First-principles data

diamond cubic silicon, Mg substitutional, charge -1, spin 1/2, about C3v symmetry, nucleus: Si with 4 Si at 2.32 to 2.36 Å, 2.32 Å from the atom with the most spin, mean of 3 alike by DD-PBE0 on HSE06 geometries (remark: rough, as it's sensitive to the k-mesh; the isotropic part lacks core polarization) -> A_iso(²⁹Si) 4.81 MHz, silicon-29 dipolar hyperfine coupling constant (A∥ − A_iso)/2 -2.41 MHz
IGZO (InGaZnO₄) [P2/m, #10], N replacing O next to Li replacing Zn, Ga and Zn ordered in rows, charge +1, spin 1/2, on the O site with 2 Ga and 2 Zn at a mean 2.03 Å, about C1 symmetry, nucleus: Zn with 4 O at 1.95 to 2.21 Å, 2.34 Å from the atom with the most spin by PBEsol on HSE06 geometries (remark: this charge is never the stable one; the isotropic part lacks core polarization) -> isotropic hyperfine coupling constant of ⁶⁷Zn 14.8 MHz, ⁶⁷Zn anisotropic hyperfine constant b (A∥ = a + 2b) 4.16 MHz
gas-phase electron-impact dissociative ionization Sn(SH)₄ + e⁻ → SH⁺ + Sn(SH)₃ + 2e⁻ by ωB97M-V//ωB97X-D3(BJ) (remark: not checked against measurements) -> thermodynamic energy threshold E_thr at 0 K 13.28 eV
an O vacancy near the interface of amorphous Al2O3 on amorphous InGaZn4O7, 3.0 Å into the amorphous Al2O3 from interface 2, at a site bonded to 3 Al, Fermi level at the VBM of amorphous InGaZn4O7, against O2 molecules by HSE06 (remark: one site in one model; includes a wider rearrangement of the stack; not converged with the cell's size; a lower structure may be missing; not checked against measurements) -> formation energy (q = +2) -0.04 eV
the first transition state in the aqueous cleavage of the Ge-S bond of Ge(OH)3-SGeH3 (a cluster model of sulfur-passivated germanium) by H2O2 (keeping its O-O bond), 3 further explicit waters, etchant at 1 mol/L, associative path; at this point: Ge-O forms and 2 H transfers by B3LYP-D4/C-PCM -> r(Ge–S_leaving) 2.250 Å, imaginary frequency (absolute value) 575 cm⁻¹, Ge···O distance for the bond being formed 1.977 Å, ∠(incoming group···central atom–leaving group) 88 degrees
Pca2₁ Hf₀.₅Zr₀.₅O₂ with Al on 12.5% and Ta on 12.5% of the cation sites, 0 GPa, one Hf₁₂Zr₁₂Al₄Ta₄O₆₄ quasirandom supercell, spatially uniform +P to −P switching, cross-plane oxygen motion through Pbcm by r²SCAN+rVV10 -> cell volume per cation at the saddle point 31.68 Å^3, calculated VBM–CBM gap (at the transition state) 3.80 eV
dissociative attachment process e + BHCl → H⁻ + BCl in the gas phase by B2GP-PLYP-D3(BJ)//ωB97X-D3(BJ) (remark: not checked against measurements) -> thermodynamic energy threshold E_thr at 0 K 2.26 eV
pristine W(110), reaction Mo(CO)6 → Mo(CO)5* + CO* at a full inhibitor layer of trichloro(propyl)silane (bound by Si(nPr)Cl3 → SiC3H7* + 3 Cl*; 1.3 per nm²), 1.48 nm² periodic slab model by rev-vdW-DF2//r²SCAN+rVV10 (remark: not checked against measurements; the inhibitors move aside, over an unknown barrier) -> energy change of reaction from isolated reactants to adsorbed products -3.09 eV